Computed values

Calculations on the neutral oxygen interstitial in Al$_6$CuTa (P4/mmm) (simulation box of 32 atoms) with r²SCAN yield a density of states within about 0.4 eV of the Fermi level of 0.437 states/eV per atom.
Calculations on a neutral europium-site vacancy in EuRhSi$_3$ (I4mm) (simulation box of 25 atoms) with GGA-PBEsol yield a density of states within about 0.4 eV of the Fermi level of 1.177 states/eV per atom, a spin polarisation near the Fermi level of 66.51 %, a net spin moment of the cell of 26.5 μB and a largest spin moment on one atom of 6.599 μB.
Calculations on CrPd$_3$ (Fmmm) with optPBE-vdW yield a density of states within about 0.4 eV of the Fermi level of 1.160 states/eV per atom and a largest spin moment on one atom of 3.041 μB.
Calculations on a substitutional ruthenium impurity at the zirconium site (8-fold site) in D88 Si$_3$Zr$_5$ (with 5% ruthenium) with HSE06 yield a density of states within about 0.4 eV of the Fermi level of 0.430 states/eV per atom.
Calculations on Al$_3$Ga$_3$N$_5$P (Cm) with GGA-PBEsol yield a density of states within about 0.4 eV of the Fermi level of 0.029 states/eV per atom.
Calculations on a substitutional silicon impurity at the aluminum site in Ag$_5$Al (Pmmn) (1 of 4 replaced) with r²SCAN yield a density of states within about 0.4 eV of the Fermi level of 0.277 states/eV per atom.
Calculations on C$_7$GeSi$_8$ (Amm2) with GGA-PBEsol yield a density of states within about 0.4 eV of the Fermi level of 0.043 states/eV per atom.
Calculations on a substitutional gold impurity at the platinum site (site 1 of 4) in Pt$_9$SnZn$_2$ (P4/mmm) (1 of 18 replaced) with HISS yield a density of states within about 0.4 eV of the Fermi level of 0.453 states/eV per atom.
Calculations on a substitutional scandium impurity at the zirconium site in TiP-type PZr (with 25% scandium) with HSE06 yield a density of states within about 0.4 eV of the Fermi level of 0.283 states/eV per atom.
With MS-B86bl, we obtain for Fe$_5$Ni$_7$Pt$_4$ (Pmmm) a density of states within about 0.4 eV of the Fermi level of 0.686 states/eV per atom, a spin polarisation near the Fermi level of -52.70 % and a largest spin moment on one atom of 3.233 μB.
With r²SCAN, we obtain for the neutral hydrogen interstitial in Rh$_2$Y$_3$ (R$\bar{3}$) (simulation box of 30 atoms) a density of states within about 0.4 eV of the Fermi level of 0.614 states/eV per atom.
With vdW-DF3-opt2, we obtain for LaSn$_6$Ta$_6$ (P6/mmm) a density of states within about 0.4 eV of the Fermi level of 0.394 states/eV per atom.